DFT results

We ran rev-vdW-DF2 on bond scission in Ta(CH3O)(NH2)* to give Ta(NH2)* and CH3O* on the N-terminated ε-TaN(10-11) slab and found that its Ta-O separation at the saddle point for the dissociating bond is 3.10 Å, its TS imaginary mode frequency with a frozen slab (absolute value) is 134 cm-1, its net QTAIM charge on the adsorbate in the transition state is -0.50 e and its zero-point vibrational energy correction to the forward reaction barrier is -0.03 eV.